Computed values

Within HSE06 on r2SCAN geometries, an O atom (bonded to 2 In and 1 Zn; 3.52 Å from the defect) at an O vacancy holding one H (charge -1; as H on metal; the missing O was bonded to 3 In and 1 Zn; nearest metals Zn at 1.5 Å, Zn at 1.7 Å, Zn at 1.8 Å, Zn at 2.4 Å and Zn at 3.2 Å) in InGaZnO4 in the amorphous phase (remark: such values missed their lab check; a learned potential made the glass; metals trap two of the electrons, and in HSE06 such forms are almost never as stable as charge +1; includes a lasting rearrangement of the glass) is found to have a NQCC C_Q for ¹⁷O of 4.94 MHz.